DFT results

* MoTaS4 (P-6m2), neutral H interstitial, 24-atom cell: optB88-vdW average DOS within approximately ±0.4 eV of the Fermi level 0.249 states/eV per atom
* rhombohedral Ru<sub>2</sub>N (11-20) (R-3m), 5.4 Å thick film: PBEsol mean nearest-neighbor separation 1.868 Å, slab thickness between the outermost nuclei 6.048 Å, smallest interatomic separation 1.810 Å
* super-Cmcm InSb, neutral missing indium atom (site 2 of 2), supercell of 24 atoms: PBEsol average DOS within approximately ±0.4 eV of the Fermi level 0.415 states/eV per atom
* hexagonal InNb<sub>4</sub>C<sub>3</sub> (P6<sub>3</sub>/mmc): MACE-MPA-0 (machine-learned potential) bulk modulus B<sub>0</sub> 226 GPa
* monoclinic ordered W<sub>0.6</sub>Mo<sub>0.4</sub> (100) (C2/m), 3.5 Å thick film: PBE electron work function 3.7 eV
* monoclinic TeSe<sub>5</sub> (C2): GLLB-SC electron band mass 0.10 m_0
* TiAlGa2O6 (R3): SevenNet-l3i5 (machine-learned potential) ΔH<sub>f</sub> -2.3 eV/atom
* tetragonal Hf<sub>8</sub>N<sub>5</sub> (P-4m2), neutral oxygen interstitial, supercell of 26 atoms: AM05 average DOS within approximately ±0.4 eV of the Fermi level 0.440 states/eV per atom